DFT results

According to PBE0-D3(BJ)//ωB97X-D3(BJ), gaseous OAc (name: the neutral radical of the acetato ligand) (remark: not checked against measurements) has a vertical ionization energy of 11.11 eV, an adiabatic ionization energy (the cation is rearranged) of 7.88 eV, a vertical electron affinity of 2.36 eV and an anion vertical detachment energy of 3.49 eV.